Computed values

## TiV2Mo (F-43m)
hybrid DFT (HSE06) results
density of states within about 0.4 eV of the Fermi energy: 1.271 states/eV per atom

## tetragonal NbRh₂Zn (I4/mmm, no. 139), V_{Rh}× center, cell size N_atoms = 32
r2SCAN+SOC results
density of states within about 0.4 eV of the Fermi energy: 0.432 states/eV per atom

## orthorhombic CaPd₂Sb (Pnma, no. 62), La_{Ca} center, 1 of 8 replaced
DFT (r2SCAN) results
density of states within about 0.4 eV of the Fermi energy: 0.307 states/eV per atom

## SrCuIn3 (I4mm), Ag substituting for Cu, 1 in 5
hybrid DFT (HSE06) results
density of states within about 0.4 eV of the Fermi energy: 0.346 states/eV per atom

## orthorhombic KNi₂Sb₂P₂ (Immm, no. 71), Al_{Ni} center, with 25% aluminum
optB88-vdW results
density of states within about 0.4 eV of the Fermi energy: 0.422 states/eV per atom

## HfTa3Mn8 (P3m1), Co substituting for Mn (site 4 of 4), 12.5% Co
DFT (PBEsol) results
density of states within about 0.4 eV of the Fermi energy: 1.338 states/eV per atom
spin polarization near EF: -2.60 %
total magnetic moment per cell: 0.459 Bohr magnetons
largest atomic spin magnetic moment: 0.297 Bohr magnetons

## LaZnSi (P63/mmc), In substituting for Si, 1 in 12
vdW-DF3-opt2 results
density of states within about 0.4 eV of the Fermi energy: 0.647 states/eV per atom

## monoclinic Sc₅As₄Se (C2/m, no. 12), Sb_{As} center (site 2 of 2), 1 of 12 replaced
hybrid DFT (HSE06) results
density of states within about 0.4 eV of the Fermi energy: 0.182 states/eV per atom

## Pd4Ag3Te (I4/mmm), neutral Ag vacancy (14-fold site), 32-atom cell
DFT (PBEsol) results
density of states within about 0.4 eV of the Fermi energy: 0.453 states/eV per atom

## Ca3Au9Sn2 (C2/m)
r2SCAN+SOC results
density of states within about 0.4 eV of the Fermi energy: 0.360 states/eV per atom

## trigonal Hf₃Ti₂Se₉Te (P3m1, no. 156), vanadium on the Hf site (site 1 of 3), 1 of 9 replaced
DFT-LDA results
density of states within about 0.4 eV of the Fermi energy: 0.331 states/eV per atom
spin polarization near EF: 20.46 %
total magnetic moment per cell: 1.278 Bohr magnetons
largest atomic spin magnetic moment: 1.262 Bohr magnetons

## orthorhombic Si₂CGe (Pmm2, no. 25)
hybrid DFT (HSE06) results
density of states within about 0.4 eV of the Fermi energy: 0.053 states/eV per atom

## monoclinic TiVW₄N₆ (Pm, no. 6)
hybrid DFT (HSE06) results
density of states within about 0.4 eV of the Fermi energy: 0.354 states/eV per atom

## rhombohedral HfAs (R3m, no. 160), Zr_{Hf} center (site 2 of 2), 1 of 14 replaced
hybrid DFT (HSE06) results
density of states within about 0.4 eV of the Fermi energy: 0.194 states/eV per atom

## monoclinic TiSn₃S₄Te₄ (C2/m, no. 12), V_{Te}× center (next to 2 Sn, 1 Te and 1 Ti), cell size N_atoms = 36
SG4 results
density of states within about 0.4 eV of the Fermi energy: 0.350 states/eV per atom

## Zr₂NbSe₆, isolated sheet
HSEsol results
remark: doubtful
density of states within about 0.4 eV of the Fermi energy: 0.343 states/eV per atom

## tetragonal Zr₄Au₃In (P4/mmm, no. 123), Auᵢ× center, cell size N_atoms = 32
vdW-DF2 results
density of states within about 0.4 eV of the Fermi energy: 0.941 states/eV per atom

## tetragonal CaSi₃ (I4/mmm, no. 139), Mg_{Ca} center (17-fold site), 1 of 16 replaced
DFT (r2SCAN) results
density of states within about 0.4 eV of the Fermi energy: 0.323 states/eV per atom

## cubic TaRuCu₄ (F-43m, no. 216)
HSE03 results
density of states within about 0.4 eV of the Fermi energy: 0.469 states/eV per atom

## cubic MnPdCu₄ (F-43m, no. 216), Mn_{Pd}× center, cell size N_atoms = 24
DFT (r2SCAN) results
density of states within about 0.4 eV of the Fermi energy: 0.426 states/eV per atom
spin polarization near EF: -21.48 %
total magnetic moment per cell: 22.57 Bohr magnetons
largest atomic spin magnetic moment: 4.297 Bohr magnetons

## CsCl-type PdIn, Ca_{In} center, 1 of 16 replaced
BEEF-vdW results
density of states within about 0.4 eV of the Fermi energy: 0.387 states/eV per atom

## tetragonal La₂Ir₃PtSn₄ (P-4m2, no. 115), V_{Ir}× center (5-fold site), cell size N_atoms = 30
DFT (r2SCAN) results
density of states within about 0.4 eV of the Fermi energy: 0.619 states/eV per atom

## hexagonal Hf₄AuZnC₂ (P-6m2, no. 187), V_{Hf}× center (site 1 of 2), cell size N_atoms = 32
r2SCAN+SOC results
density of states within about 0.4 eV of the Fermi energy: 0.547 states/eV per atom

## orthorhombic La₂MnPd₃Sb₄ (C222, no. 21)
DFT (PBEsol) results
remark: not the ground state
density of states within about 0.4 eV of the Fermi energy: 0.560 states/eV per atom
spin polarization near EF: -29.22 %
largest atomic spin magnetic moment: 3.532 Bohr magnetons

## tetragonal Mg₅IrPt₄ (P4/mmm, no. 123), Mg_{Pt}× center (next to 8 Mg and 6 Pt), cell size N_atoms = 40
r2SCAN+SOC results
density of states within about 0.4 eV of the Fermi energy: 0.347 states/eV per atom

## monoclinic Mg₅YAg₆ (P2/m, no. 10)
r2SCAN+D3(BJ)+SOC results
density of states within about 0.4 eV of the Fermi energy: 0.320 states/eV per atom

## hexagonal SrMgZn (P-6m2, no. 187)
rev-vdW-DF2 results
density of states within about 0.4 eV of the Fermi energy: 0.760 states/eV per atom

## Sc6RuTe2 (P31m), Hf substituting for Sc (11-fold site), 1 in 18
v2-sregTM results
density of states within about 0.4 eV of the Fermi energy: 0.896 states/eV per atom

## tetragonal Ti₂CrPt₂CuAl₂ (P-4m2, no. 115), Zr_{Ti} center, 1 of 8 replaced
DFT (PBEsol) results
density of states within about 0.4 eV of the Fermi energy: 0.532 states/eV per atom

## cubic Mo₆GaSi (Pm-3, no. 200), Nb_{Mo} center, 1 of 24 replaced
HISS results
density of states within about 0.4 eV of the Fermi energy: 0.367 states/eV per atom

## orthorhombic SrRh₂Sn₂ (Cmme, no. 67)
N12 results
density of states within about 0.4 eV of the Fermi energy: 0.600 states/eV per atom

## orthorhombic ZrRh₈Sb₂ (Immm, no. 71), Hᵢ× center, cell size N_atoms = 33
DFT (r2SCAN) results
density of states within about 0.4 eV of the Fermi energy: 0.719 states/eV per atom